With r2SCAN, we obtain for Mn2FePd5 [I4/mmm] a mean Mn Bader volume of 11.0 Å³, a mean Fe Bader volume of 12.0 Å³ and a mean Pd Bader volume of 16.6 Å³. Calculations on HfGe(BO3)2 [R-3] with r2SCAN+SOC yield a VB spin splitting of 0.00 meV, a VB spin-splitting coefficient α of 0.00 eV Å, a spin splitting of the conduction band of 0.00 meV and a conduction band spin splitting parameter αc of 0.00 eV Å. Calculations on the strontium manganese oxide Sr12Mn6O23 [P-1] with r2SCAN+U yield a magnetisation μ0M of 0.13 T. With HSE06, we obtain for C4H12O14P2Zn [P-1] a calculated energy band gap of 6.24 eV. Calculations on the rhodium bismuth telluride RhBi3Te [P2_1/m] with r2SCAN+rVV10 yield an imaginary dielectric function ε2 (interband only) at 0.5 eV of 34, an imaginary dielectric function ε2 (interband only) at 0.75 eV of 25, an imaginary dielectric function ε2 (interband only) at 1 eV of 28, an imaginary dielectric function ε2 (interband only) at 1.25 eV of 27, an imaginary dielectric function ε2 (interband only) at 1.5 eV of 25 and an imaginary dielectric function ε2 (interband only) at 2 eV of 21. With r2SCAN+rVV10, we obtain for KGdZnS3 [Cmcm] an electron mass parallel to the a-axis of 0.97 m_e, an effective electron mass in the c direction of 2.0 m_e and an effective electron mass in the b direction of 2.2 m_e. Calculations on the lanthanum iridium germanide La3Ir2Ge4 [C2/m] with r2SCAN yield a volume-normalized absorption cross section of a small nanosphere in water (400–700 nm) of 15 μm²/μm³ and a volume-normalized absorption cross section of a small nanosphere in water (700–1350 nm) of 5.5 μm²/μm³. Calculations on the lanthanum indium oxide La3In5O12 [Ia-3d] with r2SCAN yield an energy offset between the first and second valence bands of 0.00 eV. Calculations on Rh3IrZn2 intermetallic [P4/mmm] with r2SCAN yield a rhodium 4d density of states at the Fermi energy per eV per rhodium atom of 1.00, an iridium 5d density of states at the Fermi energy per eV per iridium atom of 1.31 and a zinc 3d density of states at the Fermi energy per eV per zinc atom of 0.022. With r2SCAN+U+rVV10, we obtain for TlTiVCl6 [C2/c] an electron effective mass at 6° from [101] of 7.9 m_e and an effective mass of electrons at an angle of 31° to the crystallographic a axis of 24 m_e. With r2SCAN, we obtain for ScMgCuAu [F-43m] a real part of the relative permittivity at 633 nm of -6.2 and an imaginary permittivity ε″ at 633 nm of 5.8. With r2SCAN, we obtain for ScZrIrCu intermetallic [F-43m] a density of states at the Fermi energy of 0.72 per eV per atom. With r2SCAN+rVV10, we obtain for the zinc aluminum antimonide ZnAlSb2 [I-42d] a volume per atom of 28.3 Å3/atom. With r2SCAN, we obtain for CrPd9Ga2 intermetallic [P4/mmm] a mean Bader charge on chromium atoms of 1.05 e, a mean Bader charge on palladium atoms of -0.27 e and a mean Bader charge on gallium atoms of 0.68 e. Calculations on Ag2 F4 O2 Ru1 [C2/m] with r2SCAN+rVV10 yield a calculated energy band gap of 0.90 eV. With r2SCAN, we obtain for the aluminum tin oxide AlSnO3 [P-31m] a n(O 2p) per atom summed over filled states of 5.1 and a normalized first moment of the occupied O 2p projected density of states about the VBM of -2.64 eV. Calculations on the barium magnesium uranium telluride Ba2MgUTe5 [Cmc2_1] with r2SCAN+rVV10 yield a convex hull distance ΔE_hull of 12 meV atom⁻¹, an atomization energy per atom of 4.26 eV atom⁻¹, a crystal density of 6.00 g/cm3 and an E_form (SOC) of -1.504 eV atom⁻¹. With r2SCAN+SOC, we obtain for C9H6N2OS2 [P-1] a VB spin splitting of 0.00 meV, a VB spin-splitting coefficient α of 0.00 eV Å, a spin splitting of the conduction band of 0.00 meV and a conduction band spin splitting parameter αc of 0.00 eV Å. With r2SCAN+U, we obtain for Ca(VO)2(PO4)2·4H2O [P1] a Vzz(Ca) of -2.15 ×10²¹ V/m², an asymmetry parameter of the electric field gradient at Ca of 0.75, a Ca quadrupolar coupling constant CQ (absolute value) of 2.12 MHz and a highest Ca NQR frequency of 0.427 MHz. Calculations on Mn2(SO3)(OH)2 [Pnma] with r2SCAN+U yield a formation enthalpy of -1.59 eV atom⁻¹. Calculations on Sr6N3I2Cl [P-3m1] with r2SCAN+rVV10 yield a K/G of 1.62, a longitudinal acoustic velocity of 4.44 km s⁻¹, a transverse sound velocity of 2.58 km s⁻¹, a mean acoustic wave velocity of 2.87 km s⁻¹, a Debye characteristic temperature of 291 K and a κL,min of 0.62 W/(m·K). With r2SCAN, we obtain for Mg4Ag2In5 [P2/m] an elastic tensor component C46 of -1.4 GPa. Calculations on Rb2Sb4S7 [P-1] with r2SCAN+rVV10 shifted to the HSE06 gap yield a refractive index (589 nm, 48° from c) of 2.48, a refractive index n at 8° from [010] (λ = 589 nm) of 2.86 and a refractive index (589 nm, 44° from c) of 2.99. Calculations on TaMnNi4 [F-43m] with r2SCAN yield a volume per atom of 12.1 Å3/atom. Calculations on Ca6 F1 In2 N1 [Fm-3m] with r2SCAN yield a volume per atom of 24.1 Å3/atom. With r2SCAN+rVV10, we obtain for Ba1 Cu1 Se1 Te2 Y1 [Cmcm] a convex hull distance ΔE_hull of 0.0 meV atom⁻¹, an atomization energy per atom of 4.68 eV atom⁻¹, a crystal density of 6.02 g/cm3 and an E_form (SOC) of -1.602 eV atom⁻¹. With r2SCAN, we obtain for PdPtAu14 intermetallic [Amm2] a total DOS at the Fermi energy calculated with SOC of 0.33 per eV per atom. With HSE06, we obtain for the bismuth manganese protactinium oxide BiMnPaO6 [P312] a calculated energy band gap of 1.70 eV. Calculations on the cobalt gallium vanadium selenide CoGaV3Se8 [R3m] with HSE06 yield a calculated direct gap Eg^dir of 1.36 eV. Calculations on Cl5 O2 Pu2 [Cmmm] with r2SCAN+U yield a magnetisation μ0M of 0.34 T and a spin polarization ratio at the Fermi level of 100 %. With r2SCAN+rVV10, we obtain for the cesium calcium sulfide Cs6CaS4 [P6_3mc] a first-neighbor distance r(Ca–S) of 2.71 Å and a first-neighbor distance r(Cs–S) of 3.45 Å. Calculations on Ba8IrAu2Zn [P2/m] with r2SCAN (remark: metallic, and in good metals electrons carry most of the heat) yield a K/G of 2.57, a longitudinal acoustic velocity of 2.33 km s⁻¹, a transverse sound velocity of 1.18 km s⁻¹, a mean acoustic wave velocity of 1.32 km s⁻¹, a Debye characteristic temperature of 108 K and a κL,min of 0.20 W/(m·K).